Simulation summary

1. tetragonal As2 Ce1 Rh2 (P4/nmm, tetragonal): GGA-PBE cell volume per atom 18 Å3/atom
2. cubic F3 Li1 Zn1 (Pm-3m, cubic): GGA-PBE softest optical mode frequency at q = 0 (negative if unstable) -195.3 cm-1, birefringence Δn (n_e − n_o) 0.000